N₆Nb₂TiZr₃ (No. 187)
functional: PBEsol
remark: without LO-TO splitting
highest zone-center phonon frequency: 663 cm⁻¹

NiV₄ (No. 12), +3% (001) biaxial strain, out-of-plane dimension fixed
functional: MEAM (force field)
remark: without LO-TO splitting
highest zone-center phonon frequency: 272 cm⁻¹